First-principles data

regular Si-Si bond with added H and OH near the interface of Si4O5N2 on Si(001), a-Si₄O₅N₂ side of interface 2, d = 0.1 Å by HISS (remark: one site in one model; a lower state of another sort isn't counted; a lower structure may be missing; its depth differs with its charge; not checked against measurements) → passivation reaction energy (negative if exothermic) exchanging atoms with H₂ molecules and O₂ molecules at a Fermi level at mid-gap of Si -3.03 eV, passivation reaction energy (negative if exothermic) from H2O (Fermi level at mid-gap of Si) -0.27 eV